DFT results

We ran r²SCAN+U+rVV10 on Ti3SeBr4Cl3 [P3, #143] and found that its energy above hull is 14 meV/atom and its density is 3.80 g/cm³.
We ran r²SCAN+rVV10 on CuPd2Te6 [P-31m] and found that its unscreened plasma energy of free electrons is 5.26 eV, its lowest plasmon is 17.85 eV, its plasmonic quality −ε1/ε2 at 633 nm is 1.3, its sunlight absorbed by an opaque piece is 22 %, its daylight through a 10 nm film is 23 % and its width of hyperbolic range is 0.00 eV.